Calculated properties

Crystal & System & Method & Remark & E(+4/+1) − EV, with EV of amorphous InGa3Zn2O8 [eV] \\
\hline
O vacancy with added N near the amorphous HfO2/amorphous InGa3Zn2O8 interface & 0.1 Å into the amorphous HfO2 from interface 2 & HISS & one site in one model; includes a wider rearrangement of the stack; its depth differs with its charge; the same calculation in HSE06 missed its lab check & 2.54 \\